DFT results

Ca4Ir2PdPtZn2 in Cm, monoclinic / optPBE-vdW / E_form -0.69 eV/atom